Computed values

We ran r2SCAN on an unrelaxed geometry taken from a crystal on gaseous Cu2(C5H10NSe2)4 (C5H10NSe2 has SMILES CCN(CC)C(=[Se])[Se-]) (from the crystal with space group P21/c, 2 formula units per primitive cell) and found that its energy of the broken-symmetry S = 0 state relative to the S = 1 state is 0.0 kJ/mol and its energy of the S = 0 state relative to the S = 1 state is 38 kJ/mol.
We ran r2SCAN on an unrelaxed geometry taken from a crystal on gaseous Mo2Cl10 (from the crystal with space group P-1, 1 formula unit per primitive cell) and found that its energy of the broken-symmetry S = 0 state relative to the S = 1 state is 1.0 kJ/mol, its energy of the S = 0 state relative to the S = 1 state is 77 kJ/mol, its energy of the S = 2 state relative to the S = 1 state is 183 kJ/mol and its energy of the S = 3 state relative to the S = 1 state is 366 kJ/mol.